First-principles data

## Cl diffusion along the (10-11)[1-210] symmetric tilt grain boundary in hcp Ru
GGA-PBEsol results
remark: the same calculation in r2SCAN missed its lab check
Em of the substitutional Cl–Ru vacancy pair along [12̄10]: 2.51 eV
Em of the substitutional Cl–Ru vacancy pair along [101̄2̄]: 3.20 eV
diffusion barrier of the Cl interstitial or interstitialcy along [12̄10]: 0.97 eV
diffusion barrier of the Cl interstitial or interstitialcy along [101̄2̄]: 2.98 eV